Q: What does LAK on r2SCAN geometries give for a Zn atom (bonded to 4 O; 2.34 Å from the defect) at interstitial H (charge +1; as a hydroxyl; nearest metals Zn at 2.3 Å, Zn at 2.4 Å, In at 2.5 Å, Zn at 2.5 Å and Zn at 2.6 Å) in a-In-Zn-O (cation ratio In:Zn = 1:2) (remark: such values missed their lab check; a learned potential made the glass)?
A: The ⁶⁷Zn quadrupole coupling constant (C_Q) is -13.3 MHz.

Task: estimate the HSE06 on r2SCAN geometries result for a Zn atom (bonded to 4 O at 1.90 to 2.05 Å) in non-crystalline In–Ga–Zn oxide with [In]:[Ga]:[Zn] = 2:1:3 (quenched structure 7, no defects) (remark: such values missed their lab check; a learned potential made the glass).
Answer: ⁶⁷Zn quadrupole coupling constant (C_Q) -19.6 MHz

Task: estimate the LAK on r2SCAN geometries result for a Zn atom (bonded to 3 O and 1 H; to 4 O without the defect; 1.74 Å from the defect) at an O vacancy holding two H (charge 0; as two H on metals; the missing O was bonded to 1 Ga and 3 Zn; nearest metals Ga at 1.6 Å, Zn at 2.1 Å, Zn at 2.2 Å, Zn at 3.0 Å and Zn at 3.5 Å) in a-Ga-Zn-O (cation ratio Ga:Zn = 1:5) (remark: such values missed their lab check; a learned potential made the glass; includes a lasting rearrangement of the glass).
Answer: ⁶⁷Zn quadrupole coupling constant (C_Q) -17.5 MHz

Task: estimate the HSE06 on r2SCAN geometries result for a Zn atom (bonded to 4 O at 1.96 to 2.00 Å) in a-Ga-Zn-O (cation ratio Ga:Zn = 1:2) (quenched structure 6, no defects) (remark: such values missed their lab check; a learned potential made the glass).
Answer: ⁶⁷Zn quadrupole coupling constant (C_Q) -11.1 MHz

Task: estimate the r2SCAN meta-GGA result for a Zn atom (bonded to 4 O at 1.89 to 2.09 Å) in non-crystalline In–Ga–Zn oxide with [In]:[Ga]:[Zn] = 1:1:2 (quenched structure 7, no defects) (remark: such values missed their lab check; a learned potential made the glass).
Answer: ⁶⁷Zn quadrupole coupling constant (C_Q) 30.3 MHz and asymmetry parameter η of the electric field gradient tensor 0.22

Q: What does r2SCAN meta-GGA give for a Zn atom (bonded to 4 O at 1.92 to 2.11 Å) in a-In-Zn-O (cation ratio In:Zn = 1:5) (quenched structure 4, no defects) (remark: such values missed their lab check; a learned potential made the glass; the sign means little, as η is near 1)?
A: The ⁶⁷Zn quadrupole coupling constant (C_Q) is 20.4 MHz and the asymmetry parameter η of the electric field gradient tensor is 0.98.

Q: What does r2SCAN meta-GGA give for a Zn atom (bonded to 4 O; 3.06 Å from the defect) at interstitial H (charge +1; as a hydroxyl; nearest metals Ga at 2.4 Å, Zn at 2.5 Å, Ga at 2.6 Å, Zn at 3.1 Å and Zn at 3.1 Å) in a-Ga-Zn-O (cation ratio Ga:Zn = 1:1) (remark: such values missed their lab check; a learned potential made the glass; includes a lasting rearrangement of the glass; the sign means little, as η is near 1)?
A: The ⁶⁷Zn quadrupole coupling constant (C_Q) is -23.3 MHz and the asymmetry parameter η of the electric field gradient tensor is 0.90.

Q: What does r2SCAN meta-GGA give for a Zn atom (bonded to 4 O; 3.54 Å from the defect) at interstitial H (charge -1; as a hydroxyl; nearest metals Zn at 2.5 Å, Zn at 2.5 Å, In at 2.6 Å, In at 2.9 Å and In at 3.1 Å) in a-In-Zn-O (cation ratio In:Zn = 1:1) (remark: such values missed their lab check; a learned potential made the glass; it may ionize in a larger cell; metals trap two of the electrons, and in HSE06 such forms are almost never as stable as charge +1; includes a lasting rearrangement of the glass)?
A: The ⁶⁷Zn quadrupole coupling constant (C_Q) is 26.1 MHz and the asymmetry parameter η of the electric field gradient tensor is 0.49.

Q: What does LAK on r2SCAN geometries give for a Zn atom (bonded to 4 O; 3.71 Å from the defect) at an O vacancy holding one H (charge -1; as H on metal; the missing O was bonded to 1 In, 1 Ga and 1 Zn; nearest metals Ga at 1.5 Å, Zn at 1.9 Å, In at 2.0 Å, Zn at 3.4 Å and Zn at 3.7 Å) in non-crystalline In–Ga–Zn oxide with [In]:[Ga]:[Zn] = 2:1:2 (remark: such values missed their lab check; a learned potential made the glass; it may ionize in a larger cell; metals trap two of the electrons, and in HSE06 such forms are almost never as stable as charge +1)?
A: The ⁶⁷Zn quadrupole coupling constant (C_Q) is 22.7 MHz.

Task: estimate the r2SCAN meta-GGA result for a Zn atom (bonded to 5 O; to 4 O without the defect; 2.78 Å from the defect) at interstitial H (charge -1; as a hydroxyl; nearest metals Ga at 2.6 Å, In at 2.7 Å, In at 2.7 Å, Zn at 2.8 Å and Zn at 2.8 Å) in non-crystalline In–Ga–Zn oxide with [In]:[Ga]:[Zn] = 3:1:2 (remark: such values missed their lab check; a learned potential made the glass; metals trap two of the electrons, and in HSE06 such forms are almost never as stable as charge +1; includes a lasting rearrangement of the glass).
Answer: ⁶⁷Zn quadrupole coupling constant (C_Q) 10.6 MHz and asymmetry parameter η of the electric field gradient tensor 0.83

Q: What does HSE06 on r2SCAN geometries give for a Zn atom (bonded to 4 O; 2.41 Å from the defect) at interstitial H (charge +1; as a hydroxyl; nearest metals Zn at 2.2 Å, Zn at 2.4 Å, Ga at 2.4 Å, In at 2.7 Å and Zn at 2.8 Å) in non-crystalline In–Ga–Zn oxide with [In]:[Ga]:[Zn] = 1:3:6 (remark: such values missed their lab check; a learned potential made the glass)?
A: The ⁶⁷Zn quadrupole coupling constant (C_Q) is -16.4 MHz.

Task: estimate the LAK on r2SCAN geometries result for a Zn atom (bonded to 4 O; 2.91 Å from the defect) at interstitial H (charge +1; as a hydroxyl; nearest metals Zn at 2.3 Å, Zn at 2.5 Å, In at 2.6 Å, In at 2.9 Å and Zn at 2.9 Å) in a-In-Zn-O (cation ratio In:Zn = 1:3) (remark: such values missed their lab check; a learned potential made the glass; includes a lasting rearrangement of the glass; the sign means little, as η is near 1).
Answer: ⁶⁷Zn quadrupole coupling constant (C_Q) -17.9 MHz